Computed values

According to r2SCAN+rVV10, the reaction O-H* + SiMe3(OMe) + NH3 → O-SiMe3* + MeOH + NH3 (first ligand exchange) on α-cristobalite SiO2(101) with single silanols (one OH per surface Si) at 4.9 per nm² (A = 1.63 nm² per surface cell) (remark: the saddle covers only a later part of the step) has a lower bound on the size of the imaginary frequency along the reaction coordinate at the TS of 87 cm^-1.